| formula | symmetry | system | functional | remark | result |
|---|---|---|---|---|---|
| alpha-CsHF2 | I4/mcm | - | PBEsol | - | maximum zone-centre phonon frequency ω_max of the modelled cell 1624 cm⁻¹ |
| cubic GdPd3 | Pm-3m | (111) slab, 9.4 Å film | PBE | doubtful: it includes the strain energy of another functional's geometry | surface energy σ 1.3 J/m2 |